| Formula | System | Functional | Remark | ⁷¹Ga quadrupole coupling constant (C_Q) [MHz] | Electric field gradient asymmetry parameter |
|---|---|---|---|---|---|
| amorphous InGaZnO4 of low density (4.75 g/cm³) | Ga atom (bonded to 4 O; 2.30 Å from the defect) at interstitial H (charge -1; as a hydroxyl; nearest metals Ga at 2.3 Å, Zn at 2.5 Å, Ga at 2.7 Å, Ga at 2.8 Å and Zn at 3.0 Å) | r²SCAN | such values missed their lab check; a learned potential made the glass; it may ionize in a larger cell; metals trap two of the electrons, and in HSE06 such forms are almost never as stable as charge +1; includes a lasting rearrangement of the glass | -14.1 | 0.14 |